With GGA-PBEsol, we obtain for Y2Pd3ZnSi4 (P-4m2, #115) (remark: without LO-TO splitting) a highest-frequency Γ mode without LO–TO splitting of 382 cm^-1.
Calculations on Ir8Co (I4/mmm, #139) with GGA-PBEsol (remark: without LO-TO splitting) yield a highest-frequency Γ mode without LO–TO splitting of 207 cm^-1.
Calculations on C14H12N2O4 (P-1, #2) (P = 6 GPa) with rVV10 (remark: without LO-TO splitting) yield a highest-frequency Γ mode without LO–TO splitting of 3206 cm^-1.
Calculations on VRhCoIr (Pmmm) with GGA-PBEsol (remark: without LO-TO splitting) yield a highest-frequency Γ mode without LO–TO splitting of 246 cm^-1.
With PET-OMat-S (machine-learned potential), we obtain for Al3NiS6 (R-3, #148) (remark: without LO-TO splitting) a highest-frequency Γ mode without LO–TO splitting of 370 cm^-1.
With PET-MAD-S 1.6 (machine-learned potential), we obtain for Y6Sb5S (C2/m, #12) (remark: without LO-TO splitting) a highest-frequency Γ mode without LO–TO splitting of 192 cm^-1.
With PET-OMat-S (machine-learned potential), we obtain for Ag5Al2 (I4/mmm) (remark: without LO-TO splitting) a highest-frequency Γ mode without LO–TO splitting of 217 cm^-1.
Calculations on MgCdMn2Te4 (R3m, #160) with MACE-MPA-0 (machine-learned potential) (remark: not the ground state; without LO-TO splitting) yield a highest-frequency Γ mode without LO–TO splitting of 244 cm^-1.
Calculations on B2Al5As4Bi3 (R3m, #160) with PET-OMat-S (machine-learned potential) (remark: without LO-TO splitting) yield a highest-frequency Γ mode without LO–TO splitting of 482 cm^-1.
Calculations on ZrPtPb (F-43m) with LDA (remark: without LO-TO splitting) yield a highest-frequency Γ mode without LO–TO splitting of 180 cm^-1.
With PET-OMat-S (machine-learned potential), we obtain for SrMnInP (P4/nmm, #129) (remark: without LO-TO splitting) a highest-frequency Γ mode without LO–TO splitting of 346 cm^-1.
With GGA-PBEsol, we obtain for KNaMnCl6 (P312, #149) (remark: without LO-TO splitting) a highest-frequency Γ mode without LO–TO splitting of 339 cm^-1.
Calculations on BaIrSiO6 (P312) with SevenNet-l3i5 (machine-learned potential) (remark: without LO-TO splitting) yield a highest-frequency Γ mode without LO–TO splitting of 698 cm^-1.
Calculations on C6H6Cl2N2O (P-1, #2) with rVV10 (remark: without LO-TO splitting) yield a highest-frequency Γ mode without LO–TO splitting of 3447 cm^-1.
Calculations on YCuSnS3 (P21/m, #11) with GGA-PBEsol (remark: without LO-TO splitting) yield a highest-frequency Γ mode without LO–TO splitting of 302 cm^-1.
With BEEF-vdW, we obtain for strontium orthoplumbate (I4/mmm, #139) (remark: without LO-TO splitting) a highest-frequency Γ mode without LO–TO splitting of 582 cm^-1.
Calculations on Cs2LiCrH6 (P-3m1) with WC (remark: without LO-TO splitting) yield a highest-frequency Γ mode without LO–TO splitting of 1496 cm^-1.
Calculations on Mg2Cd2S3Se (Cmm2) with GGA-PBEsol (remark: without LO-TO splitting) yield a highest-frequency Γ mode without LO–TO splitting of 337 cm^-1.
With HSE06, we obtain for V3IrN (Pm-3m) (remark: without LO-TO splitting) a highest-frequency Γ mode without LO–TO splitting of 750 cm^-1.
Calculations on HfZrAl2N4 (R3m, #160) with PET-OMat-S (machine-learned potential) (remark: without LO-TO splitting) yield a highest-frequency Γ mode without LO–TO splitting of 714 cm^-1.
Calculations on Hg2SiSe4 (I-42m, #121) with SG4 (remark: without LO-TO splitting) yield a highest-frequency Γ mode without LO–TO splitting of 419 cm^-1.
With PET-OMat-S (machine-learned potential), we obtain for TiScBr6 (R-3, #148) (remark: without LO-TO splitting) a highest-frequency Γ mode without LO–TO splitting of 240 cm^-1.
Calculations on CuSbTe3 (Cmc21) with GGA-PBEsol (remark: without LO-TO splitting) yield a highest-frequency Γ mode without LO–TO splitting of 189 cm^-1.
With GGA-PBEsol, we obtain for MnFe3PdPt5 (Pmm2, #25) (remark: not the ground state; without LO-TO splitting) a highest-frequency Γ mode without LO–TO splitting of 240 cm^-1.